Computed values

Pb₂MgSSe₂ (0 1 0) [Imm2, no. 44], 11.8-Å-thick slab by HSE06 → electron affinity 3.07 eV
Ga₂TeS, neutral sulfur antisite on the tellurium site (S_Te) in a sheet, 32-site supercell by HSE06 → calculated largest gap near E_F 2.098 eV, calculated energy gap between occupied and unoccupied states 2.098 eV
Nb₃Ta₁₀ [P1̄, no. 2], neutral missing niobium atom (v_Nb) (site 2 of 2), 26-site supercell by r²SCAN+SOC → density of states within about 0.4 eV of the Fermi energy 1.247 states/eV per atom
SnCa₂Sr₄GeTe₈ [C2/m, no. 12] by vdW-DF (remark: doubtful: it includes the strain energy of another functional's geometry) → energy of mixing ΔE_mix (reference states: Sr₂CaSnTe₄ and Sr₂CaGeTe₄, both in space group P2/m) 1.687 meV/atom